At the SCAN0 level, a neutral Br vacancy (site 1 of 2) in Cs2NbSBr5 [I4mm] (36-atom cell) shows a total magnetization of the cell of 1 μB and a maximum site-projected spin moment of 0.823 μB.

At the HSE06 hybrid DFT level, the Cr_V defect in TiVO₄ [Pca2₁] (12.5% Cr doping) shows a total magnetization of the cell of 9 μB and a maximum site-projected spin moment of 2.549 μB.